Simulation summary

PET-MAD-S 1.6 (machine-learned potential) predicts that AlInP2 (P3m1) ((11-20) biaxial strain, ε = +1%) has an energy relative to the unstrained cell of 2.115 meV/atom and a mean in-plane stress, positive in tension of 1.435 GPa.